Computed values

1. PdNi4In (F-43m), Pb substituting for In, 1 in 4: r²SCAN (remark: doubtful) substitutional energy 1.2 eV
2. La5SnTe4 (I4/m), Y substituting for La (next to 1 Sn and 5 Te), 1 in 15: rev-vdW-DF2 (remark: doubtful: it includes the strain energy of another functional's geometry) substitutional energy 0.4 eV
3. Mg3CdZn2S6 (R3m), O substituting for S (site 5 of 6), 1 in 18: HSE (remark: doubtful: it includes the strain energy of another functional's geometry) substitutional energy -0.8 eV
4. eta-Ti3N2, substitutional oxygen on the nitrogen site, 1 in every 14 substituted: MACE-MPA-0 (machine-learned potential) substitutional energy -1.6 eV